Simulation summary

Q: What does r2SCAN give for Cs2LiAgTiTe4 (P2) (remark: doubtful: it includes the strain energy of another functional's geometry)?
A: The mixing energy relative to Cs$_2$Li$_2$TiTe$_4$ and Cs$_2$Ag$_2$TiTe$_4$ in the C222 structure is 1.468 meV per atom.

Q: What does HSE06 give for monoclinic Cs$_4$LiAg$_3$Ti$_2$Te$_8$ (C2) (remark: doubtful: it includes the strain energy of another functional's geometry)?
A: The mixing energy relative to Cs$_2$Li$_2$TiTe$_4$ and Cs$_2$Ag$_2$TiTe$_4$ in the C222 structure is -0.197 meV per atom.